DFT results

the aqueous reaction H3PO4 + Ga(OH)2(OGaF2(H2O))(H2O) → P(O)(OH)2(OGaF2(H2O)) + Ga(OH)3(H2O) (undissociated molecules at 1 mol/L in pure water, no explicit solvent) was studied in ωB97M-V/C-PCM//B3LYP-D4 (remark: checked against only a few measurements), where its reaction Gibbs energy ΔrG at 25 °C equals 12.0 kJ mol⁻¹.
Within LC-ωPBE-D3(BJ)/SMD//B3LYP-D4, the aqueous reaction HF + [B(OH)4]⁻ → H2O + [BF(OH)3]⁻ (undissociated molecules at 1 mol/L in pure water, no explicit solvent) (remark: ωB97M-V favors borates' fluorination far too much, to judge by measurements; the continuum hydrates HF too weakly) is found to have a reaction Gibbs energy ΔrG at 25 °C of -56.6 kJ mol⁻¹.
the process H₃PO₄ + SiH₂(OH)(OSiH₃) → P(O)(OH)₂(OSiH₂OH) + SiH₃(OH) in the aqueous phase (in pure water, 1 M undissociated molecules, continuum solvation only) was studied in LC-ωPBE-D3(BJ)/SMD//B3LYP-D4 (remark: checked against only a few measurements), where its reaction Gibbs energy ΔrG at 25 °C equals 9.8 kJ mol⁻¹.
Within ωB97M-V/SMD//B3LYP-D4, the process CH₃C(O)OOH + Si(OH)(CH₃)(SiH₃)₂ → CH₃COOH + Si(OH)(CH₃)(SiH₃)(OSiH₃) in the aqueous phase (in pure water, 1 M undissociated molecules, continuum solvation only) (remark: checked against only a few measurements) is found to have a reaction Gibbs energy ΔrG at 25 °C of -538.2 kJ mol⁻¹ and an electronic energy difference ΔEel (products minus reactants) of -545.9 kJ mol⁻¹.
the transformation of Ge(OH)₃(NHGe(OH)₃) into Ge(OH)₃(NH₂) and GeF(OH)₃ by reaction with HF under aqueous conditions (in pure water, 1 M undissociated molecules, continuum solvation only) was studied in ωB97M-V/C-PCM//B3LYP-D4 (remark: checked against only a few measurements), where its reaction Gibbs energy ΔrG at 25 °C equals -42.0 kJ mol⁻¹.
Within PBE0-D3(BJ)/SMD//B3LYP-D4, the aqueous reaction H2O2 + Si(OH)(OSiH3)3 → H2O + Si(OOH)(OSiH3)3 (undissociated molecules at 1 mol/L in pure water, no explicit solvent) (remark: checked against only a few measurements) is found to have a reaction Gibbs energy ΔrG at 25 °C of 27.4 kJ mol⁻¹.
the process NH₃ + GeH₂(SiH₃)₂ → GeH₂(NH₂)(SiH₃) + SiH₄ in the aqueous phase (in pure water, 1 M undissociated molecules, continuum solvation only) was studied in DLPNO-CCSD(T)/CBS//B3LYP-D4 plus ωB97M-V/SMD solvation (remark: checked against only a few measurements), where its reaction Gibbs energy ΔrG at 25 °C equals 28.9 kJ mol⁻¹.
the process HF + Si(OH)(SiH₃)₂(OSiH₃) → SiF(OH)(SiH₃)(OSiH₃) + SiH₄ in the aqueous phase (in pure water, 1 M undissociated molecules, continuum solvation only) was studied in DLPNO-CCSD(T)/CBS//B3LYP-D4 plus ωB97M-V/SMD solvation (remark: checked against only a few measurements; the continuum hydrates HF too weakly), where its reaction Gibbs energy ΔrG at 25 °C equals -158.3 kJ mol⁻¹.
the process HF + In(OH)₂(NH₂)(H₂O) → NH₃ + InF(OH)₂(H₂O) in the aqueous phase (in pure water, 1 M undissociated molecules, continuum solvation only) was studied in r2SCAN-D4/SMD//B3LYP-D4 (remark: checked against only a few measurements; the continuum hydrates HF too weakly), where its reaction Gibbs energy ΔrG at 25 °C equals -9.3 kJ mol⁻¹.
Within r2SCAN-D4/SMD//B3LYP-D4, the solution-phase reaction Si(OH)(NH₂)₂(OSiH₃) + H₃PO₄ → Si(OH)(NH₂)₂(OP(O)(OH)₂) + SiH₃(OH) (solvent: water) (in pure water, 1 M undissociated molecules, continuum solvation only) (remark: checked against only a few measurements) is found to have a reaction Gibbs energy ΔrG at 25 °C of -21.1 kJ mol⁻¹.
Within LC-ωPBE-D3(BJ)/SMD//B3LYP-D4, the process Cl₂ + Ge(OH)₂(SiH₃)₂ → GeCl(OH)₂(SiH₃) + SiH₃Cl in the aqueous phase (in pure water, 1 M undissociated molecules, continuum solvation only) (remark: checked against only a few measurements) is found to have a reaction Gibbs energy ΔrG at 25 °C of -348.8 kJ mol⁻¹.
the transformation of Si(OH)₃(OBF(OH)) into BF₂(OH) and Si(OH)₄ by reaction with HF under aqueous conditions (in pure water, 1 M undissociated molecules, continuum solvation only) was studied in PBE0-D3(BJ)/SMD//B3LYP-D4 (remark: ωB97M-V favors borates' fluorination far too much, to judge by measurements; the continuum hydrates HF too weakly), where its reaction Gibbs energy ΔrG at 25 °C equals -17.0 kJ mol⁻¹.
Within LC-ωPBE-D3(BJ)/SMD//B3LYP-D4, the aqueous reaction HF + H4O7Si4 (SMILES O[Si]12O[SiH]3O[SiH](O[SiH](O3)O1)O2) → H5FO7Si4 (SMILES O[SiH]1O[SiH]2O[SiH](O1)O[Si](O)(F)O2) (undissociated molecules at 1 mol/L in pure water, no explicit solvent) (remark: checked against only a few measurements; the continuum hydrates HF too weakly) is found to have a reaction Gibbs energy ΔrG at 25 °C of -74.6 kJ mol⁻¹.
Within r2SCAN-D4/SMD//B3LYP-D4, the aqueous reaction HF + [BF3(OH)]⁻ → [BF4]⁻ + H2O (in pure water, 1 M undissociated molecules, continuum solvation only) (remark: ωB97M-V favors borates' fluorination far too much, to judge by measurements; the continuum hydrates HF too weakly) is found to have a reaction Gibbs energy ΔrG at 25 °C of -52.0 kJ mol⁻¹.
Within ωB97M-V/SMD//B3LYP-D4, the process HCl + Si₂H₆ → SiH₃Cl + SiH₄ in the aqueous phase (in pure water, 1 M undissociated molecules, continuum solvation only) (remark: checked against only a few measurements) is found to have a reaction Gibbs energy ΔrG at 25 °C of -89.6 kJ mol⁻¹ and an electronic energy difference ΔEel (products minus reactants) of -89.1 kJ mol⁻¹.
the aqueous reaction H3PO4 + Si(OH)3(OAs(OH)2) → Si(OH)3(OP(O)(OH)2) + As(OH)3 (undissociated molecules at 1 mol/L in pure water, no explicit solvent) was studied in ωB97M-V/SMD//B3LYP-D4 (remark: checked against only a few measurements), where its reaction Gibbs energy ΔrG at 25 °C equals 0.3 kJ mol⁻¹ and its electronic energy difference ΔEel (products minus reactants) equals 6.2 kJ mol⁻¹.